First-principles data

According to r²SCAN, a-ZrO2 with a crystalline CuPt overlayer, with 4.5 O/nm² at the interface (remark: a learned potential made the glass; this method failed its lab check) has an effective metal work function of 5.793 eV.
According to r²SCAN+rVV10 with HSE06 band edges, the I4/mcm AgAuF4(110)/I-42d MgSiAs2(110) heterointerface has a barrier height for holes going from AgAuF4 to MgSiAs2 of -1.46 eV and a barrier height for electrons going from MgSiAs2 to AgAuF4 of -0.92 eV.
According to r²SCAN+rVV10, P63/mmc GaS(0001) grown on R-3m RbTbS2(0001) has an interfacial work of separation of 0.19 J m⁻², a minimum distance across the interface d_min of 3.38 Å and an interface dipole of 2.03 eV.
According to r²SCAN+rVV10, P-3m1 MgAl2C2(10-11) grown on Pna21 MgSiN2(100) has an interfacial work of separation of 1.61 J m⁻², a minimum distance across the interface d_min of 1.92 Å and an interface dipole of -0.74 eV.